According to r²SCAN, ordered HgSe0.5Te0.5 (I-42m) has a ΔE relative to the P-4m2 ordered structure (33% unlike pairs) of -1.413 meV/atom.